Calculated properties

According to PW91, the tetragonal tin monophosphide(100) surface (11.6 Å thick film) has a vacuum work function of 4.7 eV.
According to PBEsol, the B11 AgTi(110) surface (6.1 Å thick film) has a vacuum work function of 4.1 eV.
At the PBE level, the ScLaTe(100) surface (P4/nmm, #129) (11.1 Å thick film) shows a vacuum work function of 3.0 eV.
According to LDA, a sheet of WCTe (Cmc2_1, #36) (3 ML) has a vacuum work function of 4.5 eV.